First-principles data

formula	system	method	remark	result
hydroxylated monoclinic HfO2(-111), with 2.3 terminal OH and 2.3 bridging OH per nm²	Cl atom (bonded to B, and to Hf of the surface; one of 2 alike) of intact adsorbed BCl3, coverage 0.76 per nm²	PBEsol ΔSCF on r2SCAN+rVV10 geometries	not checked against measurements; a bond of the surface opens	Cl 2p3/2 binding energy minus that of Cl bonded to B in gaseous BCl₃ -2.73 eV
hydroxylated α-cristobalite SiO₂(101) (single silanols, 4.9 OH/nm²)	Cl atom (bonded to Zn; accepting an H bond from O; one of 2 alike) of intact adsorbed ZnCl2, adsorbate coverage of 0.61 per nm²	r2SCAN ΔSCF on r2SCAN+rVV10 geometries	not checked against measurements	Cl 2p3/2 binding energy minus that of Cl bonded to Zn in gaseous ZnCl₂ -1.74 eV; Cl 2p3/2 BE shift, initial-state part (reference: Cl bonded to Zn in gas-phase ZnCl₂) -0.93 eV; screening term in ΔE_B(Cl 2p3/2) relative to Zn-bound Cl in ZnCl₂(g) -0.81 eV
amorphous InGaZnO₄ bearing 6.9 OH groups per square nanometer	Cl atom (in ClMoO2; bonded to Mo; accepting an H bond from O) of the adsorbed product of the step O-H* + MoO2Cl2 → O-MoO2Cl* + HCl, adsorbate coverage of 0.86 per nm²	r2SCAN ΔSCF on r2SCAN+rVV10 geometries	not checked against measurements; one small patch, and a learned potential made the glass; the surface is metastable, as it has a lower form; the product may have lower forms	Cl 2p3/2 binding energy minus that of Cl bonded to Mo in gaseous MoO₂Cl₂ -2.22 eV; Cl 2p3/2 BE shift, initial-state part (reference: Cl bonded to Mo in gas-phase MoO₂Cl₂) -1.15 eV; screening term in ΔE_B(Cl 2p3/2) relative to Mo-bound Cl in MoO₂Cl₂(g) -1.07 eV
Ru(0001), with a quarter layer of O in hcp hollows (2×2)	Cl atom (bonded to Mo, and to Ru of the surface; one of 2 alike) of intact adsorbed MoO2Cl2, coverage 0.99 per nm²	r2SCAN ΔSCF on r2SCAN+rVV10 geometries	not checked against measurements; at best metastable, as a reacted form is lower	Cl 2p3/2 XPS chemical shift referenced to Cl bonded to Mo in the free MoO₂Cl₂ molecule after addition of the adsorbate-free surface's work function -2.97 eV; initial-state component of the Cl 2p3/2 binding energy shift with respect to Cl bound to Mo in gaseous MoO₂Cl₂, vacuum-referenced by adding the adsorbate-free surface's work function -0.33 eV; Cl 2p3/2 BE shift due to final-state effects, referenced to Cl bound to Mo in MoO₂Cl₂ vapor (WF of the adsorbate-free surface added to the BE) -2.64 eV